Crystal, Space group, Case, Functional, Remark, Result, experiment
takedaite (calcium orthoborate), -, -, "r2SCAN+U, scaled to measurement", -, r²SCAN+U emission energy Eem of Mn²⁺ 2.20 eV, -
Sr3Si2As4, C2/c, -, HSE06, -, calculated band-gap energy 1.50 eV, -
ScTi6Ru7, R-3, -, r2SCAN, -, calculated band-gap energy 0.00 eV, -
Ni2Pt3Ag2, I4/mmm, -, r2SCAN, -, ρ 14.98 g/cm^3; signed distance to the hull of all other phases (positive above) 18 meV/atom; cohesive energy of the solid 4.67 eV per atom; total DOS at the Fermi energy 0.76 per eV per atom, -
LiSc3Rh8Ga4, Pm-3m, -, r2SCAN, -, magnetization M 0.00 Bohr magnetons per atom, -
Pb2Sc4HfO12, P1, "neutral O vacancy, O-rich", r2SCAN, -, ΔEf 2.12 eV, -
NaY3Sc4Si3Te, P4/nmm, -, r2SCAN, -, ρ 3.96 g/cm^3; signed distance to the hull of all other phases (positive above) 46 meV/atom; cohesive energy of the solid 4.60 eV per atom; total DOS at the Fermi energy 0.54 per eV per atom, -
Mn2Au2OS3, P3m1, -, r2SCAN, -, ρ 7.24 g/cm^3; signed distance to the hull of all other phases (positive above) 127 meV/atom; cohesive energy of the solid 3.86 eV per atom; total DOS at the Fermi energy 0.29 per eV per atom, -
Ba11PbBi8W4O36, P1, -, r2SCAN, -, ρ 7.89 g/cm^3; cohesive energy of the solid 5.29 eV per atom, -
HgGe10, P6/mmm, -, r2SCAN+rVV10, -, bulk modulus 65 GPa, -
NdZnSbO, P4/nmm, -, HSE06, 4f levels left out, calculated Eg (direct) 0.83 eV, -
DyHCl, P4/nmm, -, r2SCAN, -, V/N 17.2 Å3/atom, -
LiZnSnSbO6, R3, -, r2SCAN+rVV10, -, calculated Eg (direct) 2.47 eV, -
RbCu2TaTe4, Ama2, "neutral Cu vacancy, Cu-rich", r2SCAN+rVV10, -, ΔEf 0.99 eV, -
KSr2Ni2Ir4Ge2Si2As2, I4/mmm, -, r2SCAN, -, bulk modulus 72 GPa, -
Co2Pt5Cu, I4/mmm, neutral Co vacancy, r2SCAN, -, change in net spin moment caused by a single vacancy -2.22 μ_B, -
ordered Ba0.5Ca0.5H2, P21/c, -, r2SCAN, -, magnetization M 0.00 Bohr magnetons per atom, -
Cs2GeCl4, C2/m, "(2 0 -1) facet, alternate slab termination", r2SCAN+rVV10, -, surface energy σ 0.20 J m-2, -
NiGaSn, F-43m, -, "RPA on RPBE's orbitals, for r2SCAN's lowest face", -, RPA surface energy 1.27 J m-2, -
GaAl2P3, Cmc21, (1 0 0) facet, r2SCAN, -, surface energy σ 0.86 J m-2, -
NaBiSiO5, P-1, (1 1 0) facet, the study of adsorption in HSE06 (starting from r2SCAN's structures), -, DFT-HSE06 adsorption energy of atomic hydrogen -2.89 eV, -
Pb2HgCrO6, P-1, -, r2SCAN+rVV10, -, bulk modulus 34 GPa, -
HfMo7N12, Cm, (130) surface, r2SCAN, -, surface energy σ 1.93 J m-2, -
SiH, P-3m1, (0001) surface, r2SCAN+rVV10, -, ionization potential (IP) 5.31 eV, -
CsKAl6O4N4, I-42d, (1 1 6) facet, r2SCAN+rVV10, may be polar, surface energy σ 1.89 J m-2, -
Ca24HgSn3O32, Pm-3m, -, r2SCANh, -, calculated band-gap energy 2.00 eV, -
ScH2I, P21/c, neutral missing Sc atom (v_Sc), r2SCAN, -, change in net spin moment caused by a single vacancy 1 μ_B, -
In23MoSe30S6, Cm, -, r2SCAN+rVV10, -, bulk modulus 34 GPa, -
NaNb2O4, Pmmn, -, r2SCAN, -, ρ 4.99 g/cm^3; signed distance to the hull of all other phases (positive above) 74 meV/atom; cohesive energy of the solid 6.18 eV per atom; total DOS at the Fermi energy 0.13 per eV per atom, -
vanadium pentoxide, Pnnm, -, r2SCAN+U, -, bulk modulus 46 GPa, V2O5 (Pmmn): bulk modulus = 50 GPa
Mg2CdBeS4, Pmn21, (1 2 0) facet, r2SCAN+rVV10, -, surface energy σ 0.65 J m-2, -
LiBaAgSiO4, I-4, -, HSE06, -, calculated band-gap energy 3.75 eV, -